Formula; Symmetry; Functional; ΔEf [eV atom⁻¹]
CoSbTe; No. 31; DFT (PBEsol); -0.3